DFT results

With r2SCAN+rVV10, we obtain for a C atom (in C4H12N2Ti; bonded to 3 H and N; C-N 1.44 Å) of the adsorbed product of the step Ti(NMe2)3* → Ti(NMe2)2* + NMe2* (earlier: Ti(NMe2)4 dissociates at its bond to NMe2) on pristine molybdenum (110) substrate (adsorbate coverage of 0.89 per nm²) (remark: the product may have lower forms) a bond length C-H of 1.10 Å and a height above the adsorbate-free surface's top heavy atom of 3.7 Å.
Calculations on a C atom (in C5H5Ni; bonded to H, 2 C and Ni; one of 2 alike) of the adsorbed product of the step N-H* + NiCp2 → N-Ni(C5H5)* + CpH on β-Si3N4(0001) with 6.0 NH2 and 6.0 NH per nm² (coverage 0.67 per nm²) with r2SCAN+rVV10 (remark: the product may have lower forms) yield a bond length C-H of 1.08 Å, a shortest bond length C-C of 1.44 Å, a longest bond length C-C of 1.45 Å, a bond length C-Ni of 2.09 Å and a height above the adsorbate-free surface's top heavy atom of 1.9 Å.
With r2SCAN+rVV10, we obtain for a C atom (bonded to 2 H, N and C; C-N 1.49 Å, C-C 1.52 Å) of intact adsorbed Hf(NEtMe)4 on α-cristobalite-type SiO₂(101) with a surface fluorine concentration of 4.9 × 10¹⁸ atoms m⁻² (adsorbate coverage of 0.61 per nm²) a bond length C-H of 1.09 Å and a height above the adsorbate-free surface's top heavy atom of 1.0 Å.
Calculations on a C atom (in a molecule with no bond to the surface; bonded to H and 2 C; one of 5 alike) of intact adsorbed SiPh(OMe)3 on hydroxylated α-Al2O3(0001), with 15.3 bridging OH per nm² (coverage 0.73 per nm²) with r2SCAN+rVV10 yield a bond length C-H of 1.09 Å, a shortest bond length C-C of 1.39 Å, a longest bond length C-C of 1.40 Å and a height above the adsorbate-free surface's top heavy atom of 3.2 Å.
With r2SCAN+rVV10, we obtain for a C atom (bonded to 3 H and N; the lower in binding energy of 2 such) of intact adsorbed 1,3-dimethylimidazol-2-ylidene on hydroxylated monoclinic ZrO2(-111), with 4.5 bridging OH per nm² (coverage 0.75 per nm²) (remark: a bond of the surface opens) a bond length C-H of 1.09 Å, a bond length C-N of 1.46 Å and a height above the adsorbate-free surface's top heavy atom of 1.7 Å.